compound	space group	system	functional	me* [m_e]	experimental value
ordered AlSe0.75S0.25	P3m1, trigonal	-	PBE+D3(BJ)	0.76	-
Mg5ZnO6	C2/m	-2% biaxial strain in the (001) plane	GGA-PBE	0.33	-
tin(IV) oxide	P6_222, hexagonal	-	mBJ	0.48	SnO2 (P42/mnm): electron mass 0.3 m_e (density-of-states)
ordered Zr0.5Hf0.5O2	P-4m2, tetragonal	using the ZrTiO4 cell parameters	WC	0.89	-